Computed values

Compound & Space group & Case & Method & Remark & Result \\
\hline
Ta$_6$IrPd & I4/mmm, #139 & - & PET-OMat-S (machine-learned potential) & without LO-TO splitting & highest zone-center phonon 175 cm⁻¹ \\
CsCl-type cobalt monosilicide & - & -2.25% equibiaxial strain in (001), other strain components zero & hybrid DFT (HSE06) & - & lowest optical phonon at the zone centre (negative if imaginary) 311.6 cm⁻¹ \\
MgHgZnCdTe4 & Cm & - & hybrid DFT (HSE06) & - & calculated band gap 1.37 eV \\
ordered Hf$_{0.2}$Zr$_{0.8}$ & Immm, #71 & ε$_{biax}$ = +2% in the (010) plane & DFT-PBEsol & - & volume 22.6 Å³ per atom \\